First-principles data

r2SCAN meta-GGA gives a freestanding 1.05-nm-thick (110)-oriented thin film of RuAl (ruthenium monoaluminide) [Pm-3m, No. 221] (5 layers of atoms, upper face decorated with ordered hydrogen adatoms at an areal density of 7.9 nm⁻²) (remark: magnetic here, unlike the bulk, perhaps spuriously; functionals differ widely on its moments) a maximum atomic magnetic moment of 0.41 μB, a lowest signed atom-resolved magnetic moment (positive along the largest moment) of -0.04 μB and a Σμ_i over all atoms in the 11-atom cell of 0.46 μB.
r2SCAN on rescaled PBEsol geometries gives a free-standing 0.73 nm thick (110) film of Co [Fm-3m] (6 atomic layers) a maximum atomic magnetic moment of 1.98 μB, a lowest signed atom-resolved magnetic moment (positive along the largest moment) of 1.82 μB and a Σμ_i over all atoms in the 6-atom cell of 11.38 μB.
RPBE on rescaled r2SCAN geometries predicts that a freestanding 0.66-nm-thick (100)-oriented thin film of CoSi (cobalt monosilicide) [P2₁3, No. 198] (12 atomic layers, both surfaces ending in Co/Si, truncated 0.87 Å above the next Co/Si layer, ordered top-side H adsorbate layer, 5.2 × 10¹⁴ atoms/cm²) has a maximum atomic magnetic moment of 0.82 μB, a lowest signed atom-resolved magnetic moment (positive along the largest moment) of -0.01 μB and a Σμ_i over all atoms in the 13-atom cell of 2.17 μB.
RPBE on rescaled r2SCAN geometries predicts that a free-standing 1.22 nm thick (11-20) film of Ru [P63/mmc] (9 atomic layers) (remark: functionals differ widely on its moments) has a maximum atomic magnetic moment of 0.44 μB, a lowest signed atom-resolved magnetic moment (positive along the largest moment) of -0.01 μB and a Σμ_i over all atoms in the 18-atom cell of 1.66 μB.
r2SCAN meta-GGA predicts that a freestanding NW (wire axis ∥ [10-10], D = 0.87 nm) of Os (osmium) [P6₃/mmc, No. 194] (20 atoms per unit cell) (remark: magnetic here, unlike the bulk, perhaps spuriously; functionals differ widely on its moments) has a maximum atomic magnetic moment of 0.55 μB, a lowest signed atom-resolved magnetic moment (positive along the largest moment) of -0.55 μB and a Σμ_i over all atoms in the 20-atom cell of 0.00 μB.
r2SCAN meta-GGA predicts that (111) cleavage with Mn replacing Cu atoms at the fracture plane in Cu (copper) [Fm-3m, No. 225] (4.52 Mn atoms/nm² (1 per 4 primitive surface cells), charge-neutral supercell, cleaved between atomic layers 2.06 Å apart) has a maximum local magnetic moment at a rigid opening of 0.25 Å of 3.88 μB, a maximum local magnetic moment at a rigid opening of 0.45 Å of 3.91 μB, a maximum local magnetic moment at a rigid opening of 0.49 Å of 3.91 μB, a maximum local magnetic moment at a rigid opening of 0.65 Å of 3.93 μB, a maximum local magnetic moment at a rigid opening of 0.9 Å of 3.94 μB and a maximum local magnetic moment at a rigid opening of 1.4 Å of 3.95 μB.
PBEsol on rescaled r2SCAN geometries gives a free-standing 1.72 nm thick (111) film of ZrN [Fm-3m] (13 atomic layers, both faces Zr-terminated) (remark: functionals differ widely on its moments; another spin state competes) a maximum atomic magnetic moment of 0.10 μB, a lowest signed atom-resolved magnetic moment (positive along the largest moment) of -0.01 μB and a Σμ_i over all atoms in the 13-atom cell of 0.20 μB.
PBEsol on rescaled r2SCAN geometries gives a freestanding 0.63-nm-thick (100)-oriented thin film of Mo (molybdenum) [Im-3m, No. 229] (number of atomic layers N = 4) (remark: functionals differ widely on its moments) a maximum atomic magnetic moment of 0.00 μB.
RPBE on rescaled r2SCAN geometries gives a freestanding NW (wire axis ∥ [111], D = 0.56 nm) of Rh (elemental rhodium) [Fm-3m, No. 225] (12 atoms per unit cell) (remark: a lower magnetic state may have been missed) a maximum atomic magnetic moment of 1.33 μB, a lowest signed atom-resolved magnetic moment (positive along the largest moment) of 1.15 μB and a Σμ_i over all atoms in the 12-atom cell of 15.07 μB.